Calculated properties

r2SCAN+rVV10 on rescaled rev-vdW-DF2 geometries gives subsurface interstitial B under the Si-terminated NbSi2(10-12) surface (1.0 B atoms/nm², most stable site up to 2.15 Å deep) (remark: the same calculation in rev-vdW-DF2 missed its lab check on pure metals) an energy change on absorbing one boron atom from BH3 gas, leaving 3/2 H2 in the gas phase (negative if energy is released) of -0.97 eV and an energy relative to adsorbed B of 0.19 eV.